| Formula | Case | Functional | Remark | Result |
|---|---|---|---|---|
| gas-phase dissociative ionization e⁻ + AlMe2(GeH3) → AlMe(GeH3)⁺ + CH3 + 2 e⁻ | - | B2GP-PLYP-D3(BJ)//ωB97X-D3(BJ) | not checked against measurements | thermochemical threshold Eth(0 K) 9.54 eV |
| (0001)-oriented β-Si3N4 capped with Cl and NH at respective areal densities of 6.0 and 6.0 per nm² | etch step (*N)2(*NH)SiCl + H2O(g) → (*N)2(*NH)Si(OH) + HCl(g) (H2O replacing Cl), 1.50 nm² cell | r2SCAN+rVV10 | - | product Si-O bond length (new bond) 1.63 angstrom |
| ZnO:Al (P6_3mc, N_Al = 5.9×10²⁰ cm⁻³, substitutional on 1.39% of the Zn sublattice) | periodic array of neutral dopants, at the undoped r2SCAN lattice, no spin-orbit coupling | r²SCAN | not checked against measurements | EF relative to the CB edge (undoped host, rigid bands, equal number of added electrons) 0.869 eV; electronic density of states at EF from the undoped band structure, rigidly filled with the same number of conduction electrons 1.4e+21 per eV per cm³ |
| amorphous In-Zn mixed oxide with a molar In-to-Zn ratio of 1:2 | Zn atom (bonded to 4 O; 3.57 Å from the defect) at an O vacancy holding one H (charge +1; as H on metal; the missing O was bonded to 1 In and 3 Zn; nearest metals Zn at 1.6 Å, Zn at 2.3 Å, In at 2.3 Å, Zn at 2.9 Å and Zn at 3.6 Å) | r²SCAN | such values missed their lab check; a learned potential made the glass; includes a lasting rearrangement of the glass | nuclear quadrupole coupling constant C_Q of ⁶⁷Zn 24.0 MHz; quadrupolar asymmetry parameter ηQ 0.38 |